formula, symmetry, case, functional, average nearest-neighbour interatomic distance [Å], "⟨d_NN⟩ (Y site, 8-fold coordination) [Å]"
YLu2TaO7, Cmcm, on the lattice of LaLu2TaO7, r²SCAN, 2.097, 2.503